First-principles data

Compound & Space group & Method & Remark & Formation energy referenced to the Cm phases of Ga$_{6}$NP$_{2}$As$_{3}$ and Al$_{6}$NP$_{2}$As$_{3}$ [meV/atom] \\
\hline
Al$_{4}$Ga$_{2}$NP$_{2}$As$_{3}$ & Cm, No. 8 & r2SCAN+D3(BJ) & doubtful: it includes the strain energy of another functional's geometry & 9.080 \\